Within PBEsol on r2SCAN geometries, vacancy-mediated vanadium diffusion in Ti2N (No. 136) (substitutional on the Ti site, paired with V_Ti) (remark: not checked against measurements) is found to have a solute–vacancy binding energy (positive = attractive) of 0.13 eV.

A Ti atom (in C6H18N3Ti; bonded to 3 N, and to As of the surface) of the adsorbed product of the step Ti(NMe2)4 → Ti(NMe2)3* + NMe2* on clean GaAs(110) surface (at a coverage of 0.74/nm²) was studied in r2SCAN ΔSCF on r2SCAN+rVV10 geometries (remark: its lab check passed, but had no case like this; its calibration, in a metal, may not carry over; the product may have lower forms; less sure, as electrons probably drifted into a level that the hole pulls down; less sure for a transition metal in a compound), where its binding energy E_b of the titanium 2p3/2 level with respect to the vacuum level of the surface without adsorbates (calibrated to one measured line) equals 460.69 eV.

A complex of an oxygen atom occupying a nitrogen lattice site and a hafnium atom occupying an aluminum lattice site in AlN (charge 0, Cs symmetry, atom: the defect's O, with 3 Al and 1 Hf as neighbours) was studied in r2SCAN, where its largest principal self-force constant with all other atoms frozen equals 28.7 eV/Å², its on-site force constant along the intermediate principal axis (all other atoms fixed) equals 20.0 eV/Å² and its smallest eigenvalue of the on-site force-constant matrix with all other atoms held fixed equals 10.0 eV/Å².

Within HSE06, F on O's site next to Ti on Zr's site in monoclinic ZrO2 (P21/c) (charge -1, spin 1, on the O site with 3 Zr at a mean 2.09 Å, about C1 symmetry, nucleus: Zr with 7 O at 2.09 to 2.27 Å, 3.28 Å from the atom with the most spin) (remark: hardly checked against measurements for such a metal; the isotropic part is numerically unsure by about 3 MHz; the isotropic part lacks core polarization) is found to have a smallest-magnitude principal value of the ⁹¹Zr hyperfine tensor of 0.43 MHz, a ⁹¹Zr hyperfine interaction tensor eigenvalue of second-largest magnitude of 1.84 MHz and a largest-magnitude principal value of the ⁹¹Zr hyperfine tensor of 2.40 MHz.

An O atom (bonded to 3 In and 1 Zn; 3.66 Å from the defect) at an O vacancy (charge 0; the missing O was bonded to 3 In; nearest metals In at 1.6 Å, In at 2.0 Å, In at 2.1 Å, Zn at 3.6 Å and Zn at 3.6 Å) in non-crystalline In-Zn oxide of metal composition In:Zn = 2:1 was studied in LAK on r2SCAN geometries (remark: such values missed their lab check; a learned potential made the glass), where its ¹⁷O quadrupolar coupling constant C_Q equals 2.14 MHz.

interstitial O near the interface of amorphous Al2O3 on amorphous InGaZnO4 (4.1 Å into the amorphous InGaZnO4 from interface 2, bonded to 1 Ga + 1 O + 1 Zn at charge 0, bonded to 1 Al + 2 In + 1 Zn at charge -2) was studied in HISS (remark: one site in one model; a metastable level in HSE06; includes a wider rearrangement of the stack; not converged with the cell's size; its depth differs with its charge; the same calculation in HSE06 missed its lab check), where its (-1/-2) charge transition level above the VBM of amorphous InGaZnO4 equals 1.44 eV.

Within r2SCAN+rVV10, the etch step (*Ge)2(*SiH)Ge(OH) + H2O(g) + H2O(g) → (*Ge)(*SiH)Ge(OH)2 + *GeH + H2O(g) (H2O breaking the Ge-Ge back bond, with a second H2O as the proton's relay) on H-terminated Si0.5Ge0.5(100)-(2×1) with one H per dimer atom (1.22 nm² slab model) (remark: one random arrangement of the alloy) is found to have a lower bound on the magnitude of the TS imaginary frequency of 907 cm-1.

Within r2SCAN, W on Hf's site next to interstitial H in HfZrO4 (Pc) (polar orthorhombic phase, Hf and Zr in alternate (001) planes, charge -1, C1 symmetry, local vibrational mode: the 3rd highest of 3) is found to have a mode frequency (harmonic) of 942 cm-1.